DFT (r2SCAN) gives YNi4Sn (F-43m) an ωp of 3.03 eV, a vF,rms of 2.54 ×10⁵ m/s and a product of electrical resistivity ρ and carrier mean free path λ of 14.8 ×10⁻¹⁶ Ω m².
DFT (r2SCAN) gives Y2Pt3CuSi4 (P-4m2) an ωp of 5.23 eV, a vF,rms of 7.26 ×10⁵ m/s, a product of electrical resistivity ρ and carrier mean free path λ of 13.2 ×10⁻¹⁶ Ω m², a minimum plasma frequency of 4.23 eV, a largest principal plasma frequency of 5.67 eV and a best-axis ρλ of 11.3 ×10⁻¹⁶ Ω m².
DFT (r2SCAN) predicts that Ba2AuSn (P21/m) has an ωp of 2.12 eV, a vF,rms of 3.26 ×10⁵ m/s, a product of electrical resistivity ρ and carrier mean free path λ of 38.2 ×10⁻¹⁶ Ω m², a minimum plasma frequency of 1.45 eV, a largest principal plasma frequency of 2.90 eV and a best-axis ρλ of 21.1 ×10⁻¹⁶ Ω m².
DFT (r2SCAN) gives LaFeNi4 (No. 187) an ωp of 3.73 eV, a vF,rms of 3.46 ×10⁵ m/s, a product of electrical resistivity ρ and carrier mean free path λ of 14.3 ×10⁻¹⁶ Ω m², a minimum plasma frequency of 3.48 eV, a largest principal plasma frequency of 4.18 eV and a best-axis ρλ of 11.6 ×10⁻¹⁶ Ω m².
DFT (r2SCAN) gives Ta3MnFe8 (No. 160) an ωp of 3.12 eV, a vF,rms of 3.00 ×10⁵ m/s, a product of electrical resistivity ρ and carrier mean free path λ of 15.9 ×10⁻¹⁶ Ω m², a minimum plasma frequency of 2.85 eV, a largest principal plasma frequency of 3.25 eV and a best-axis ρλ of 14.6 ×10⁻¹⁶ Ω m².
DFT (r2SCAN) gives MnPd2As (Fm-3m) an ωp of 5.18 eV, a vF,rms of 6.30 ×10⁵ m/s, a product of electrical resistivity ρ and carrier mean free path λ of 12.3 ×10⁻¹⁶ Ω m² and a transport spin polarization of 29 %.
DFT (r2SCAN) predicts that SrPt2SnSb (No. 11) has an ωp of 4.70 eV, a vF,rms of 6.98 ×10⁵ m/s, a product of electrical resistivity ρ and carrier mean free path λ of 16.3 ×10⁻¹⁶ Ω m², a minimum plasma frequency of 3.88 eV, a largest principal plasma frequency of 5.11 eV and a best-axis ρλ of 13.5 ×10⁻¹⁶ Ω m².
DFT (r2SCAN) predicts that LaAg2Sn (No. 225) has an ωp of 5.27 eV, a vF,rms of 7.78 ×10⁵ m/s and a product of electrical resistivity ρ and carrier mean free path λ of 14.2 ×10⁻¹⁶ Ω m².
DFT (r2SCAN) predicts that Ca8Rh2Ge (No. 8) has an ωp of 2.01 eV, a vF,rms of 2.62 ×10⁵ m/s, a product of electrical resistivity ρ and carrier mean free path λ of 34.9 ×10⁻¹⁶ Ω m², a minimum plasma frequency of 1.65 eV, a largest principal plasma frequency of 2.42 eV and a best-axis ρλ of 25.6 ×10⁻¹⁶ Ω m².
DFT (r2SCAN) gives Ba4Au3Bi (No. 139) an ωp of 2.80 eV, a vF,rms of 3.98 ×10⁵ m/s, a product of electrical resistivity ρ and carrier mean free path λ of 25.9 ×10⁻¹⁶ Ω m², a minimum plasma frequency of 2.62 eV, a largest principal plasma frequency of 2.89 eV and a best-axis ρλ of 22.6 ×10⁻¹⁶ Ω m².
DFT (r2SCAN) gives Sc6Ir7Al16 (No. 225) an ωp of 2.05 eV, a vF,rms of 2.29 ×10⁵ m/s, a product of electrical resistivity ρ and carrier mean free path λ of 31.9 ×10⁻¹⁶ Ω m² and a transport spin polarization of -34 %.
DFT (r2SCAN) predicts that Pa2AgAl3 (No. 194) has an ωp of 1.95 eV, a vF,rms of 2.02 ×10⁵ m/s, a product of electrical resistivity ρ and carrier mean free path λ of 29.2 ×10⁻¹⁶ Ω m², a minimum plasma frequency of 1.94 eV, a largest principal plasma frequency of 1.96 eV and a best-axis ρλ of 28.4 ×10⁻¹⁶ Ω m².
DFT (r2SCAN) gives Y10Ge3As3 (No. 189) an ωp of 2.06 eV, a vF,rms of 2.71 ×10⁵ m/s, a product of electrical resistivity ρ and carrier mean free path λ of 33.5 ×10⁻¹⁶ Ω m², a minimum plasma frequency of 1.93 eV, a largest principal plasma frequency of 2.28 eV and a best-axis ρλ of 29.3 ×10⁻¹⁶ Ω m².
DFT (r2SCAN) gives CaRh2GaGe (No. 107) an ωp of 4.49 eV, a vF,rms of 6.03 ×10⁵ m/s, a product of electrical resistivity ρ and carrier mean free path λ of 15.1 ×10⁻¹⁶ Ω m², a minimum plasma frequency of 4.03 eV, a largest principal plasma frequency of 5.29 eV and a best-axis ρλ of 11.8 ×10⁻¹⁶ Ω m².
DFT (r2SCAN) gives La2RhCuAu (P21/m) an ωp of 2.92 eV, a vF,rms of 3.30 ×10⁵ m/s, a product of electrical resistivity ρ and carrier mean free path λ of 20.4 ×10⁻¹⁶ Ω m², a minimum plasma frequency of 2.76 eV, a largest principal plasma frequency of 3.12 eV and a best-axis ρλ of 18.1 ×10⁻¹⁶ Ω m².
DFT (r2SCAN) predicts that Y2RuSn2 (Ibam) has an ωp of 2.47 eV, a vF,rms of 3.48 ×10⁵ m/s, a product of electrical resistivity ρ and carrier mean free path λ of 30.2 ×10⁻¹⁶ Ω m², a minimum plasma frequency of 1.99 eV, a largest principal plasma frequency of 2.75 eV and a best-axis ρλ of 25.6 ×10⁻¹⁶ Ω m².